First-principles data

r²SCAN predicts that hexagonal PdSn<sub>2</sub>Zr<sub>6</sub> (P-62m, no. 189) has an ε<sub>2</sub> at 0.5 eV excluding the intraband (Drude) term of 44, an ε<sub>2</sub> at 0.75 eV excluding the intraband (Drude) term of 31, an ε<sub>2</sub> at 1 eV excluding the intraband (Drude) term of 24, an ε<sub>2</sub> at 1.25 eV excluding the intraband (Drude) term of 30, an ε<sub>2</sub> at 1.5 eV excluding the intraband (Drude) term of 29 and an ε<sub>2</sub> at 2 eV excluding the intraband (Drude) term of 19.
r²SCAN gives NiCuGa4 (I4/mcm) an ε<sub>2</sub> at 3 eV excluding the intraband (Drude) term of 22 and an ε<sub>2</sub> at 5 eV excluding the intraband (Drude) term of 7.0.
r²SCAN gives tetragonal Ge<sub>4</sub>IrLa<sub>2</sub>Ru<sub>3</sub> (P-4m2, no. 115) an ε<sub>2</sub> at 3 eV excluding the intraband (Drude) term of 12 and an ε<sub>2</sub> at 5 eV excluding the intraband (Drude) term of 10.
r²SCAN gives tetragonal NbPdTiZn (P4mm, no. 99) an ε<sub>2</sub> at 0.5 eV excluding the intraband (Drude) term of 68, an ε<sub>2</sub> at 0.75 eV excluding the intraband (Drude) term of 58, an ε<sub>2</sub> at 1 eV excluding the intraband (Drude) term of 52, an ε<sub>2</sub> at 1.25 eV excluding the intraband (Drude) term of 42, an ε<sub>2</sub> at 1.5 eV excluding the intraband (Drude) term of 37 and an ε<sub>2</sub> at 2 eV excluding the intraband (Drude) term of 22.